{"compound": "SiC", "space_group": "F-43m", "system": "P on C's site at the Si core of the 30° Shockley partial, Burgers vector 1/6⟨112⟩, line along ⟨110⟩, glide plane (111), core structure: glide set, with its core atoms paired along the line, one defect per 12.3 Å of line", "method": "r2SCAN", "remark": "this method missed its lab check in Si", "binding energy to the dislocation (positive if they attract, charge +1) [eV]": 0.98}
{"compound": "SiO2(101) surface (α-cristobalite) bearing 4.9 OH/nm² as single silanols", "system": "reaction O-AlEt2* + OH → O-AlEt(OH)* + Et (ligand's substitution by a radical; following O-H* + AlEt3 → O-AlEt2* + C2H6; the grafted Al is bonded to one O and one OH of the surface), cell cross-section 1.63 nm² parallel to the surface", "method": "ωB97M-V//r²SCAN+rVV10 with a CCSD(T) cluster correction", "remark": "not checked against measurements", "reaction energy (from the separated reactants to the separated products) [eV]": -2.41, "reaction energy (from the separated reactants to the adsorbed products, before desorption) [eV]": -2.72, "desorption energy of the gaseous product [eV]": 0.32}
{"compound": "hydroxylated (1-102) surface of α-Al2O3, with terminal and bridging OH at 4.1 and 4.1 nm⁻² respectively", "system": "etch step *Al + *OH + HF(g) + HF(g) → *Al-F + HF(g) + H2O(g) (HF turning OH into H2O, with a second HF as the proton's relay), computational cell spanning 1.22 nm² in the surface plane", "method": "HSE06-D3(BJ)//r²SCAN+rVV10", "calculated gap of the thin slab with its surface states (before the step) [eV]": 6.15, "highest occupied level of the slab (before the step, relative to vacuum) [eV]": -7.38, "lowest unoccupied level of the slab (before the step, relative to vacuum) [eV]": -1.23, "calculated gap of the thin slab with its surface states (after the step, with any gaseous product gone) [eV]": 6.17, "highest occupied level of the slab (after the step, with any gaseous product gone, relative to vacuum) [eV]": -7.64, "lowest unoccupied level of the slab (after the step, with any gaseous product gone, relative to vacuum) [eV]": -1.47}
{"compound": "wurtzite AlN", "space_group": "P63mc", "system": "Ta on Al's site, charge 0, spin 1, about C3v symmetry, nucleus: Al with 4 N at 1.89 to 1.97 Å, 4.62 Å from the atom with the most spin", "method": "r²SCAN on HSE06 geometries", "quadrupole coupling eQVzz/h of ²⁷Al [MHz]": 5.60, "net spin on the atom (in its Voronoi cell) [electrons]": 0.004}
{"compound": "orthorhombic (Pca2_1) ZrO2(111) ferroelectric capacitor with Ru(0001) electrodes at zero bias", "system": "6 cation planes thick, hcp Ru strained to fit the film, abrupt single-domain model, polarization counted from cubic fluorite, with 1/2 N added for each outermost cation at its top interface, polarized away from the top interface, planes counted from the interface that the polarization points away from", "method": "r²SCAN+rVV10", "remark": "not checked against measurements", "density of states at the Fermi level in cation plane 1 [per eV per cation]": 0.030, "density of states at the Fermi level in cation plane 2 [per eV per cation]": 0.0016, "density of states at the Fermi level in cation plane 3 [per eV per cation]": 0.00012, "density of states at the Fermi level in cation plane 4 [per eV per cation]": 0.00027, "density of states at the Fermi level in cation plane 5 [per eV per cation]": 0.0047, "density of states at the Fermi level in cation plane 6 [per eV per cation]": 0.10}
{"compound": "Si4O5N2 on Si(001)", "system": "N atom (bonded to 3 Si at 1.69 to 1.94 Å; 4.3 Å from the defect's centre; 1.8 Å into the amorphous Si4O5N2 from the interface) at a Si dangling bond (backed by three Si, a model of the Pb1 centre) with added O (charge -1; 0.2 Å into the Si from the interface) in a stack", "method": "HSE06 ΔSCF", "remark": "atoms' shifts narrowly missed their lab check; one small model of the interface", "core-level N 1s binding-energy shift (relative to the mean line inside the amorphous Si4O5N2 without the defect) [eV]": -2.15}
{"compound": "H2 adsorption on clean P4_2/mnm TiO2(110)", "system": "molecular adsorption, coverage 0.87 nm⁻²", "method": "r²SCAN+rVV10", "deformation energy of the surface [eV]": 0.01, "deformation energy of the adsorbate [eV]": 0.00, "interaction energy of the deformed adsorbate and surface [eV]": -0.21, "nonlocal dispersion term of the adsorption energy [eV]": -0.06, "zero-point energy change on adsorption [eV]": 0.10, "highest harmonic wavenumber of the adsorbate [cm-1]": 4282}
{"compound": "amorphous Ga2O3 (a-Ga2O3)", "system": "O atom (bonded to 3 Ga; 3.70 Å from the defect) at an O vacancy (charge 0; the missing O was bonded to 2 Ga; nearest metals Ga at 1.4 Å, Ga at 1.6 Å, Ga at 2.7 Å, Ga at 3.6 Å and Ga at 3.6 Å)", "method": "r2SCAN", "remark": "such values missed their lab check; a learned potential made the glass", "quadrupole coupling C_Q of ¹⁷O [MHz]": 5.50, "field-gradient asymmetry η": 0.27}
{"compound": "wet-etch cleavage of the Si-C bond of SiF3-CH2F by HF2⁻ in water (cluster stand-in for an as-deposited or plasma-exposed low-k film)", "system": "associative pathway, 3 additional explicit waters, etchant concentration 1 mol/L", "method": "PBE0-D3(BJ)/SMD//B3LYP-D4", "remark": "this method missed its lab check; no saddle was found, so a constrained structure stands in for it", "Gibbs energy of the first transition state relative to the separated reactants (Si-F forms and H transfer, 25 °C) [kJ/mol]": 31.9}
{"compound": "reaction SiH3N(CH3)2* → SiH2N(CH3)2* + H* on Si-terminated PtSi(011) (axes b < a < c) precovered with 5.1 F per nm²", "system": "1.58 nm² of surface per periodic cell", "method": "rev-vdW-DF2", "remark": "this method missed its lab check on clean surfaces' barriers; the surface itself rearranges; the layer rearranges into a higher form than its reference, and a lower one may exist; any barrier to entering the layer is left out; DFT didn't follow the whole path", "energy of the transition state relative to the gas-phase reactant [eV]": -0.30}
{"compound": "Zn(C2H5)2_ads + WOCl4_ads → Zn(C2H5)2Cl_ads + WOCl3_ads over W(110)", "method": "RPBE//rev-vdW-DF2", "remark": "this method puts whole depositions too far uphill; a bond is so stretched that an adsorbate may be little more than its pieces", "reaction energy (each species adsorbed separately) [eV]": -0.17}
{"compound": "interstitial H near the interface of SiO2 on the polar faces of Al0.25Ga0.75N", "system": "1.0 Å into the amorphous SiO2 from interface 1, the metal face, (0001), of Al0.25Ga0.75N against SiO2, bonded to 1 O at charge +1, bonded to 1 Ga at charge -1", "method": "HSE06", "remark": "one site in one model; shallow levels aren't counted", "stable charge with the Fermi level at the VBM of Al0.25Ga0.75N [e]": 1, "stable charge with the Fermi level at the CBM of Al0.25Ga0.75N [e]": -1}